When dichlorobis(cyclopentadienyl)hafnium adsorbed on AlN(0001), with NH2 on three in four of the top Al atoms and NH3 on the rest (1.00 nm² cell) is calculated with transition-state theory on HSE06-D3(BJ)//r2SCAN+rVV10 (remark: not checked against measurements; the polar slab has an unscreened field), the Arrhenius E_des for intact molecular desorption at 250 °C is 0.71 eV, the base-10 logarithm of the rate constant for desorption of the intact molecule in s⁻¹ at 150 °C is 9.0, the base-10 logarithm of the rate constant for desorption of the intact molecule in s⁻¹ at 250 °C is 10.7, the base-10 logarithm of the rate constant for desorption of the intact molecule in s⁻¹ at 350 °C is 11.8 and the base-10 logarithm of the rate constant for desorption of the intact molecule in s⁻¹ at 450 °C is 12.5.

We ran HSE06 ΔSCF on r2SCAN+rVV10 geometries on a surface Zr atom (bonded to 6 O and H, and to N of the adsorbate; 1.3 Å below the adsorbate-free surface's top heavy atom) beside the adsorbed product of the step SiMe3(NMe2) → SiMe3* + NMe2* on clean monoclinic ZrO2(-111) surface (surface coverage 0.75 nm⁻²) (remark: its lab check passed, but had no case like this; the product may have lower forms; less sure for a transition metal in a compound) and found that its ΔBE(Zr 3d5/2) vs. the substrate peak is -0.18 eV.

When the reaction Si-N + HF → Si-F + H-N of one molecule with one Si-N bond in amorphous SiBCN containing 8 atomic percent hydrogen (modeled as Si28B24N54C8H10) (representative scissile bond of 1.78 Å, attacked Si center 4-fold coordinated by N, departing N 3-fold by Si, angled 111° and 122° from that bond) is calculated with r2SCAN on r2SCAN+rVV10 geometries (remark: the same calculation in r2SCAN+rVV10 missed its lab check on reaction energies; the glass is a bond-switching model; this glass's gap and easiest reactions may be those of defects), the energy of reaction from the separated gas molecule and glass, negative when energetically favored is -0.65 eV.

When the reaction of Ge(OH)3(OGe(OH)3) with NH3 in water to yield Ge(OH)3(NH2) and Ge(OH)4 (undissociated solutes at 1 mol L⁻¹ in pure water, no explicit solvent molecules) is calculated with ωB97M-V/C-PCM//B3LYP-D4 (remark: checked against only a few measurements), the ΔrG(25 °C) is 22.8 kJ/mol.

When Ta-doped 2H-MoS2 (P63/mmc, 12.5% of Mo sites substituted, 2.3×10²¹ cm⁻³) (neutral dopants periodically arranged in the layered bulk, cell fixed to the undoped r2SCAN+rVV10 one, spin-orbit interaction omitted) is calculated with LAK on r2SCAN+rVV10 geometries (remark: the same calculation in HSE06 missed its lab check), the calculated dopant-induced band-gap change ΔEg between host-derived band edges is -0.143 eV.

We ran LAK on r2SCAN geometries on a Zn atom (neighbours O at 1.95, 1.98, 2.04 and 2.09 Å; nearest metal Zn at 2.92 Å; 3.44 Å from the defect) at an O vacancy holding one H (charge 0; as H on metal; the missing O was bonded to 1 In, 1 Ga and 1 Zn; nearest metals Ga at 1.8 Å, Zn at 1.9 Å, In at 2.7 Å, Zn at 3.0 Å and Zn at 3.3 Å) in amorphous In-Ga-Zn oxide (In:Ga:Zn = 2:1:2) (remark: a learned potential made the glass; it may ionize in a larger cell; this form is never the stable one in HSE06) and found that its Ns↑ − Ns↓ in the atom's PAW sphere is 0.004 electrons, its atomic p spin population (PAW sphere) is 0.002 electrons and its d component of the site-projected spin magnetisation (PAW sphere) is 0.003 electrons.

We ran r2SCAN+rVV10 on the reaction [C5H14NSi]* + Mo(MeCp)(CO)2(NO) → MeCp* + [C5H14NSi]Mo(CO)2(NO)* (Mo(MeCp)(CO)2(NO) = dicarbonyl(methylcyclopentadienyl)(nitrosyl)molybdenum) at a full inhibitor layer of (dimethylamino)trimethylsilane (bound by SiMe3(NMe2) → SiC5H14N* + ½ H2; 2.0 per nm²) on bare (110) face of molybdenum (A = 1.54 nm² per cell) (remark: not checked against measurements) and found that its ΔEr for forming the adsorbed products from the non-interacting reactants is 0.97 eV.

When the (221) surface plane of NiSi2 (fluorite structure, unreconstructed, terrace ending in a whole Si-Ni-Si layer, vicinal to (111), second lowest-energy edge termination in PBEsol at midway chemical potentials, whose least coordinated atom is Ni with 4 neighbours, with 1 fewer Si atom per period than the crystal and its terraces would have) is calculated with RPBE on rescaled PBEsol geometries (remark: not checked against measurements), the surface formation energy (chemical potentials midway between the pure elements' limits) is 1.05 J/m^2.